DFT results

1. hydroxylated m-ZrO2(-111), 2.3 terminal OH, 2.3 bridging OH and 2.3 H2O nm⁻², etch step *Zr + *OH + HF(g) + H2O(g) → *Zr-F + H2O(g) + H2O(g) (HF turning OH into H2O, with H2O as the proton's relay), 1.33 nm² cell: r2SCAN+rVV10 d(Zr–F) of the new bond in the product 1.99 angstrom